{"formula": "Y₄BaSi₅O₁₇", "sg": "P2₁/m, No. 11", "xc": "DFT-HSE06", "computed Eg [eV]": 6.64}
{"formula": "SnAu₂HgTe₂Se₂", "sg": "C2, No. 5", "xc": "HSEsol", "computed minimum direct band gap [eV]": 0.17, "computed fundamental gap including spin–orbit effects [eV]": 0.10, "ρ_calc [g/cc]": 8.00, "E_hull (compound itself excluded from the hull) [meV/atom]": 84}
{"formula": "CoBa₄O₆(123̄2) surface", "sg": "R3̄c, No. 167", "case": "non-spin-polarized", "xc": "r²SCAN+rVV10", "E_vac − EF [eV]": 2.66}
{"formula": "TlSb", "sg": "F-43m", "xc": "r²SCAN+rVV10", "ρ_calc [g/cc]": 7.37, "cohesive energy per atom [eV per atom]": 2.44, "Fermi-level density of states [per eV per atom]": 0.07}
{"formula": "holmium tritelluride (HoTe₃)", "sg": "Cmcm, No. 63", "xc": "r²SCAN+D4", "bulk modulus B [GPa]": 44}
{"formula": "BeZnGe₂N₄", "sg": "Pc, No. 7", "xc": "DFT-r2SCAN", "atomic volume [A^3/atom]": 10.3}
{"formula": "InCd₂AgS₄", "sg": "I4̄2m, No. 121", "xc": "r²SCAN+rVV10", "E_f [eV per atom]": -0.67}
{"formula": "Sn₃Np", "sg": "Pm3̄m, No. 221", "xc": "DFT-r2SCAN", "computed Eg [eV]": 0.00, "experiment": "band gap = 0 eV (a metal, no gap)"}
{"formula": "AlMnSiO₅", "sg": "Pnnm, No. 58", "xc": "r²SCAN+U", "bulk modulus B [GPa]": 135}
{"formula": "Ga₈Pd₁₆Zr₇Po", "sg": "Fm3̄m, No. 225", "xc": "DFT-PBEsol", "E_f [eV per atom]": -0.69}
{"formula": "Ti3SnC", "sg": "Pm-3m", "case": "no spin", "xc": "DFT-r2SCAN", "computed Eg [eV]": 0.00}
{"formula": "Bi₄Sc₅Se", "sg": "I4/mmm, No. 139", "xc": "r²SCAN+rVV10", "elongation of the equilibrium morphology": 1, "equilibrium crystal shape (ECS) flatness": 1, "fraction of the Wulff shape covered by the predominant {hkl} family [%]": 67, "area-averaged γ of the equilibrium crystal shape (ECS) [J/m^2]": 0.585, "5 nm particle formation energy [eV per atom]": -0.886, "particle sphericity from the Wulff construction": 0.81}